Simulation summary

Calculations on Pd₂Cu₂Zn (I4/mmm) with PET-OMat-S (machine-learned potential) yield a G_VRH of 46.41 GPa, an aggregate Young's modulus Y (VRH) of 125.8 GPa, a C11 of 178.7 GPa, a C12 of 121.9 GPa, a C13 of 136.3 GPa and a C33 of 160.3 GPa.
Calculations on In5GaN6 (P2/m) with MACE-MPA-0 (machine-learned potential) yield a G_VRH of 94.09 GPa, an aggregate Young's modulus Y (VRH) of 239.4 GPa, a polycrystalline Poisson's ratio ν (Hill average) of 0.272, a vL (polycrystal) of 6.091 km s⁻¹, a vt (polycrystal) of 3.407 km s⁻¹ and a Debye temperature ΘD from the average sound velocity of 487.5 K.
With SevenNet-l3i5 (machine-learned potential), we obtain for K₂NaInBr₄ (P2/m) a G_VRH of 6.22 GPa, an aggregate Young's modulus Y (VRH) of 16.53 GPa, a polycrystalline Poisson's ratio ν (Hill average) of 0.328, a vL (polycrystal) of 2.793 km s⁻¹, a vt (polycrystal) of 1.414 km s⁻¹ and a Debye temperature ΘD from the average sound velocity of 143.3 K.
Calculations on V2Nb2CN3 (P4mm) with PET-OMAD-S (machine-learned potential) yield a G_VRH of 127.7 GPa, an aggregate Young's modulus Y (VRH) of 334.3 GPa, a C11 of 476.1 GPa, a C12 of 236.2 GPa, a C13 of 168.8 GPa and a C33 of 533.2 GPa.
Calculations on Sr₂CaPbS₄ (P2/m) with PET-OMAD-S (machine-learned potential) yield a G_VRH of 31.80 GPa, an aggregate Young's modulus Y (VRH) of 79.68 GPa, a polycrystalline Poisson's ratio ν (Hill average) of 0.253, a vL (polycrystal) of 4.625 km s⁻¹, a vt (polycrystal) of 2.660 km s⁻¹ and a Debye temperature ΘD from the average sound velocity of 299.1 K.
With PET-OMAD-S+D3(BJ) (machine-learned potential), we obtain for In₃Al₂GaP₅Bi (Cm) a G_VRH of 27.34 GPa, an aggregate Young's modulus Y (VRH) of 72.34 GPa, an ω_max(Γ) of the simulation cell of 445.5 1/cm, an energy of mixing ΔE_mix (reference states: In₃Al₃P₅Bi and In₃Ga₃P₅Bi, both in space group Cm) of 2.294 meV per atom, a polycrystalline Poisson's ratio ν (Hill average) of 0.323 and a vL (polycrystal) of 4.639 km s⁻¹.
With PBEsol, we obtain for Ga2AlIn2As5 (R3m) a G_VRH of 33.39 GPa, an aggregate Young's modulus Y (VRH) of 85.06 GPa, a C11 of 111.7 GPa, a C12 of 39.81 GPa, a C13 of 33.96 GPa and a C33 of 125.5 GPa.
With BLYP, we obtain for AlAsO4 (F-43m) a G_VRH of 30.94 GPa, an aggregate Young's modulus Y (VRH) of 84.07 GPa, a C11 of 121.1 GPa, a C12 of 88.36 GPa and a C44 of 47.33 GPa.
Calculations on Rb₂CaMgBi₂ (P4̄m2) with PET-OMat-S (machine-learned potential) yield a G_VRH of 10.32 GPa, an aggregate Young's modulus Y (VRH) of 25.75 GPa, a C11 of 35.62 GPa, a C12 of 7.66 GPa, a C13 of 10.61 GPa and a C33 of 24.88 GPa.
With PBEsol, we obtain for Rb₂ZrCl₄Br₂ (I4/m) a G_VRH of 4.64 GPa, an aggregate Young's modulus Y (VRH) of 11.99 GPa, a C11 of 18.17 GPa, a C12 of 4.52 GPa and a C13 of 6.69 GPa.
Calculations on Cr₂Ru₃Ir₃ (Fmmm) with PET-OMat-S (machine-learned potential) yield a G_VRH of 170.3 GPa, an aggregate Young's modulus Y (VRH) of 418.5 GPa, an ω_max(Γ) of the simulation cell of 231.7 1/cm, a polycrystalline Poisson's ratio ν (Hill average) of 0.229, a vL (polycrystal) of 5.686 km s⁻¹ and a vt (polycrystal) of 3.373 km s⁻¹.
With SevenNet-0+D3(BJ) (machine-learned potential), we obtain for SrCuO₆I (P312) a G_VRH of 33.10 GPa, an aggregate Young's modulus Y (VRH) of 87.93 GPa, a C11 of 149.7 GPa, a C12 of 79.85 GPa, a C13 of 53.96 GPa and a C33 of 110.9 GPa.
Calculations on LiLa2NbO6 (R3) with MACE-MPA-0 (machine-learned potential) yield a G_VRH of 40.92 GPa, an aggregate Young's modulus Y (VRH) of 99.41 GPa, a C11 of 162.1 GPa, a C12 of 67.93 GPa, a C13 of 21.76 GPa and a C33 of 59.68 GPa.
With PET-OMat-S (machine-learned potential), we obtain for Ta₂NbSi₆ (C222) a G_VRH of 129.1 GPa, an aggregate Young's modulus Y (VRH) of 312.0 GPa, a polycrystalline Poisson's ratio ν (Hill average) of 0.209, a vL (polycrystal) of 6.700 km s⁻¹, a vt (polycrystal) of 4.065 km s⁻¹ and a Debye temperature ΘD from the average sound velocity of 545.6 K.
Calculations on sodium triniobate (C2/c) with PBEsol yield a G_VRH of 52.90 GPa, an aggregate Young's modulus Y (VRH) of 135.9 GPa, a polycrystalline Poisson's ratio ν (Hill average) of 0.285, a vL (polycrystal) of 5.999 km s⁻¹ and a vt (polycrystal) of 3.290 km s⁻¹.
Calculations on Cd₃Zn₂STe₄ (Imm2) with Stillinger-Weber (force field) yield a G_VRH of 22.19 GPa, an aggregate Young's modulus Y (VRH) of 57.80 GPa, a polycrystalline Poisson's ratio ν (Hill average) of 0.303, a vL (polycrystal) of 3.729 km s⁻¹, a vt (polycrystal) of 1.984 km s⁻¹ and a Debye temperature ΘD from the average sound velocity of 212.9 K.